Formula	Case	Method	Remark	Result
the reaction ZrCp2* → Zr(cyclo[CCHCHCHCH])(Cp)* + H* on Al-terminated D023-ZrAl3(110)	-	optB88-vdW//rev-vdW-DF2	this method puts whole depositions too far uphill; an adsorbate's ring lies on the surface, and has nearly left its metal	reaction energy (each species adsorbed separately) -0.37 eV
reaction between surface-bound Al(CH3) and H that leaves Al and CH4 adsorbed on a Ni2Al3(10-11) surface terminated by aluminum	-	optB88-vdW//rev-vdW-DF2	this method puts whole depositions too far uphill	reaction energy (each species adsorbed separately) 0.31 eV
ligand loss from adsorbed Mo(N(CH3)2)4 to adsorbed Mo(N(CH3)2)3 plus adsorbed N(CH3)2 on the (321) face of molybdenum precovered with 7.2 C per nm²	1.67 nm² surface supercell	optB88-vdW//rev-vdW-DF2	this method puts whole depositions too far uphill; the surface itself rearranges; an adsorbed state may be short-lived	reaction energy (each species adsorbed separately) -2.76 eV
reaction Cu(C2H5)* → Cu* + C2H5* on Al/Cu-terminated η2-CuAl(001) (axes b < c < a)	-	rev-vdW-DF2	this method puts whole depositions too far uphill	reaction energy (each species adsorbed separately) 0.04 eV
surface dissociation step CH3CNC(CH2)CH2* + * → CH2C(CH2)NCCH2* + H* on Co/Si-terminated CoSi2(110)	-	optB88-vdW//rev-vdW-DF2	not checked against measurements; the surface itself rearranges	reaction energy (each species adsorbed separately) 0.31 eV
hydrogenated amorphous silicon carbonitride (a-SiCN:H, 21 at.% H, Si46N32C26H28 cell)	reaction Si-H + H2 → Si-H + H2 of one molecule with one Si-H bond, a single 1.46 Å bond taken as typical, Si under attack has 1 Si–H and 3 Si–N bonds, leaving H is bonded to 1 Si	rev-vdW-DF2 on r²SCAN+rVV10 geometries	the same calculation in r2SCAN+rVV10 missed its lab check on reaction energies; the glass is a bond-switching model; this glass's gap and easiest reactions may be those of defects; an exchange, so it measures only a rearrangement of the glass	reaction energy (from the free gas and the empty glass, with the by-product removed to the gas, negative if favourable) 0.00 eV
CH2CHCH2* + O* -> CH2CHCH* + OH* on Rh (100)	-	optB88-vdW//rev-vdW-DF2	not checked against measurements	reaction energy (each species adsorbed separately) -0.11 eV
surface dissociation step CCOH* + * → CCO* + H* on Al/Ru-terminated RuAl(110)	-	rev-vdW-DF2	not checked against measurements	reaction energy (each species adsorbed separately) -0.75 eV